## interstitial H near the interface of amorphous ZrO2 on amorphous Al2O3, 1.6 Å into the amorphous ZrO2 from interface 2, bonded to 1 O at charge +1, bonded to 2 Zr at charge -1
HSE06 results
remark: one site in one model; shallow levels aren't counted; its depth differs with its charge
stable charge state at the VBM of amorphous ZrO2: 1 e
stable defect charge for the Fermi level at the bottom of the conduction band of amorphous ZrO2: -1 e